First-principles data

Task: estimate the transition-state theory on optB88-vdW//r2SCAN+rVV10 (no better than guessing on published processes) result for the initial uptake of tetrakis(tert-butoxo)hafnium after the inhibitor butanal (100 Pa; a full layer wherever it stays) on clean W(110) vs. a-Si3N4 bearing 4.3 NH2/nm² and 4.3 NH/nm² (under 10 Pa of precursor) (remark: r2SCAN+rVV10 missed its lab check on sticking probabilities; first steps on ideal surfaces, not a film's selectivity; one patch of a glass that a learned potential made; the slab has a lower form; this approach missed its lab check on selectivity; uptake on W(110) may be too high).
Answer: log10 of the relative uptake rate on W(110) versus Si3N4 at 150 °C -29.6, log10 of the relative uptake rate on W(110) versus Si3N4 at 250 °C -25.8 and log10 of the relative uptake rate on W(110) versus Si3N4 at 350 °C -21.9